reaction MoOCl4(g) + 2 chd(g) → Mo(s) + 2 C6H6(g) + 1/2 O2(g) + 4 HCl(g), chd: 1,3-cyclohexadiene by rev-vdW-DF2 (remark: this method missed its lab check, putting depositions too far uphill) => electronic reaction energy 2.84 eV, reaction free energy with each gas at 1 bar (200 °C) 0.29 eV, reaction free energy with each gas at 1 bar (300 °C) -0.16 eV, reaction free energy with each gas at 1 bar (400 °C) -0.61 eV
reaction Ru(acac)2(CO)2(g) + SiH3N(CH3)2(g) → RuSi(s) + 4/5 CH2CCCCH2(g) + CH3NCH2(g) + 2 CH3CHO(g) + 4 CO(g) + 17/5 H2(g), acac: acetylacetonate by optB88-vdW//rev-vdW-DF2 (remark: this method missed its lab check, putting depositions too far uphill) => electronic reaction energy 9.26 eV, reaction free energy with each gas at 1 bar (200 °C) 1.60 eV, reaction free energy with each gas at 1 bar (300 °C) 0.24 eV, reaction free energy with each gas at 1 bar (400 °C) -1.13 eV
reaction RhCp(CO)2(g) + 2 Al(CH3)3(g) → RhAl(s) + AlCp(g) + 2/3 CH2CHCCH(g) + 2 CO(g) + H2(g) + 10/3 CH4(g) by RPBE//rev-vdW-DF2 (remark: this method missed its lab check, putting depositions too far uphill) => electronic reaction energy 0.48 eV, reaction free energy with each gas at 1 bar (200 °C) -2.36 eV, reaction free energy with each gas at 1 bar (300 °C) -2.90 eV, reaction free energy with each gas at 1 bar (400 °C) -3.42 eV
the reaction PtCl2(CO)2(g) + H2(g) → Pt(s) + 2 CO(g) + 2 HCl(g) by rev-vdW-DF2 (remark: this method missed its lab check, putting depositions too far uphill) => electronic reaction energy 1.13 eV, reaction free energy with each gas at 1 bar (200 °C) -0.30 eV, reaction free energy with each gas at 1 bar (300 °C) -0.59 eV, reaction free energy with each gas at 1 bar (400 °C) -0.86 eV
reaction 3 NbSi2(s) + NbH3Cp2(g) → 4 NbC(s) + 6 SiC(s) + 13/2 H2(g) by RPBE//rev-vdW-DF2 (remark: this method missed its lab check, putting depositions too far uphill) => electronic reaction energy -0.96 eV, reaction free energy with each gas at 1 bar (200 °C) -4.95 eV, reaction free energy with each gas at 1 bar (300 °C) -5.52 eV, reaction free energy with each gas at 1 bar (400 °C) -6.11 eV
the reaction 5 TaN(s) + NH3(g) → Ta5N6(s) + 3/2 H2(g) by r2SCAN+rVV10//rev-vdW-DF2 (remark: not checked against measurements) => electronic reaction energy 0.12 eV, reaction free energy with each gas at 1 bar (200 °C) -0.44 eV, reaction free energy with each gas at 1 bar (300 °C) -0.49 eV, reaction free energy with each gas at 1 bar (400 °C) -0.54 eV
reaction Ru(acac)2(CO)2(g) → Ru(s) + 5/2 C2H4(g) + 6 CO(g) + CH4(g), acac: acetylacetonate by rev-vdW-DF2 (remark: this method missed its lab check, putting depositions too far uphill) => electronic reaction energy 7.99 eV, reaction free energy with each gas at 1 bar (200 °C) 0.98 eV, reaction free energy with each gas at 1 bar (300 °C) -0.33 eV, reaction free energy with each gas at 1 bar (400 °C) -1.63 eV
the reaction IrCl(CO)3(g) + 1/4 [AlH(CH3)2]2(g) → Ir(s) + 1/2 Al(CH3)Cl2(g) + 3 CO(g) + 1/2 CH4(g) by RPBE//rev-vdW-DF2 (remark: this method missed its lab check, putting depositions too far uphill) => electronic reaction energy 0.76 eV, reaction free energy with each gas at 1 bar (200 °C) -1.13 eV, reaction free energy with each gas at 1 bar (300 °C) -1.50 eV, reaction free energy with each gas at 1 bar (400 °C) -1.86 eV
reaction Co(acac)3(g) + 2 SiH3N(CH3)2(g) → CoSi2(s) + 2 HN(CH3)2(g) + 2 CH3CCH(g) + 3 CH2CO(g) + 3 CO(g) + 11/2 H2(g), acac: acetylacetonate by optB88-vdW//rev-vdW-DF2 (remark: this method missed its lab check, putting depositions too far uphill) => electronic reaction energy 12.60 eV, reaction free energy with each gas at 1 bar (200 °C) 2.26 eV, reaction free energy with each gas at 1 bar (300 °C) 0.40 eV, reaction free energy with each gas at 1 bar (400 °C) -1.46 eV
reaction 3 MoH2Cp2(g) + 2 Si2Cl6(g) → Mo3Si(s) + 3 SiCl4(g) + 6 CpH(g) by RPBE//rev-vdW-DF2 (remark: this method missed its lab check, putting depositions too far uphill) => electronic reaction energy -1.83 eV, reaction free energy with each gas at 1 bar (200 °C) -4.73 eV, reaction free energy with each gas at 1 bar (300 °C) -5.37 eV, reaction free energy with each gas at 1 bar (400 °C) -5.98 eV
reaction Rh(MeCp)(chd)(g) + 33/2 H2(g) → Rh(s) + 12 CH4(g), chd: 1,3-cyclohexadiene by RPBE//rev-vdW-DF2 (remark: this method missed its lab check, putting depositions too far uphill) => electronic reaction energy -14.59 eV, reaction free energy with each gas at 1 bar (200 °C) -9.76 eV, reaction free energy with each gas at 1 bar (300 °C) -9.26 eV, reaction free energy with each gas at 1 bar (400 °C) -8.71 eV
reaction Pt(CH3)2(cod)(g) + 1/3 Si3H8(g) → PtSi(s) + 5 C2H2(g) + 16/3 H2(g), cod: 1,5-cyclooctadiene by RPBE//rev-vdW-DF2 (remark: this method missed its lab check, putting depositions too far uphill) => electronic reaction energy 10.07 eV, reaction free energy with each gas at 1 bar (200 °C) 2.56 eV, reaction free energy with each gas at 1 bar (300 °C) 1.27 eV, reaction free energy with each gas at 1 bar (400 °C) -0.04 eV